DFT results

| compound | symmetry | theory | atomic volume [Å^3/atom] |
|---|---|---|---|
| LaLuO3 | C2/m | hybrid DFT (HSE06) | 14.7 |